Q: What does r²SCAN give for Y3Mn2Co7 [R-3m]?
A: The energy of formation is -0.1 eV per atom.

Q: What does r²SCAN give for La3Zn3Ge2SbO14 [P321]?
A: The energy of formation is -2.4 eV per atom.

Q: What does r²SCAN give for Nb2Fe3Si [P6_3/mmc]?
A: The energy of formation is -0.3 eV per atom.

Q: What does r2SCAN+rVV10 give for Cs4In2S5 [P-1]?
A: The energy of formation is -1.3 eV per atom.

Q: What does r2SCAN+rVV10 give for Ca2ScHfBi4 [P2/m]?
A: The energy of formation is -0.8 eV per atom.

Q: What does r2SCAN+U give for Rb2YPuO6 [Fm-3m]?
A: The energy of formation is -2.7 eV per atom.

Task: estimate the r²SCAN result for Cs2TcF6 [P-3m1].
Answer: energy of formation -2.9 eV per atom

Task: estimate the r2SCAN+rVV10 result for Na3Ba2NpSe6 [C2/m].
Answer: energy of formation -1.7 eV per atom

Q: What does r2SCAN+rVV10 give for K3GdAt6 [C2]?
A: The energy of formation is -1.4 eV per atom.

Task: estimate the r2SCAN+rVV10 result for NaTh2P3 [Immm].
Answer: energy of formation -1.3 eV per atom

Task: estimate the r²SCAN result for Hf4ZrN6 [Cmcm].
Answer: energy of formation -1.9 eV per atom

Task: estimate the r²SCAN result for Ta2VC3 [C2/m].
Answer: energy of formation -0.6 eV per atom

Task: estimate the r²SCAN result for Mg4Au3Zn [P4/mmm].
Answer: energy of formation -0.5 eV per atom

Q: What does r²SCAN give for Ca2AgAu4Sn3 [P-4m2]?
A: The energy of formation is -0.5 eV per atom.

Q: What does r²SCAN give for Ba8AgSn2 [C2/m]?
A: The energy of formation is -0.4 eV per atom.

Task: estimate the r²SCAN result for SrMgAl4 [P6/mmm].
Answer: energy of formation -0.2 eV per atom

Q: What does r²SCAN give for TiMn2Rh3 [Cmmm]?
A: The energy of formation is -0.7 eV per atom.

Q: What does r2SCAN+U give for Cs2KMoF6 [Fm-3m]?
A: The energy of formation is -3.0 eV per atom.

Q: What does r2SCAN+U give for LaBi3Mn4O12 [Pm]?
A: The energy of formation is -2.0 eV per atom.

Q: What does r²SCAN give for NbCrMnGa [F-43m]?
A: The energy of formation is -0.1 eV per atom.

Task: estimate the r²SCAN result for Ca2LaAu2 [Pmmn].
Answer: energy of formation -0.7 eV per atom

Task: estimate the r²SCAN result for Cs2BO3 [P6_3/mmc].
Answer: energy of formation -2.0 eV per atom

Task: estimate the r²SCAN result for Cu2Ag8In [C2/m].
Answer: energy of formation 0.0 eV per atom

Q: What does r2SCAN+rVV10 give for AgAl2Te3I [Cm]?
A: The energy of formation is -0.5 eV per atom.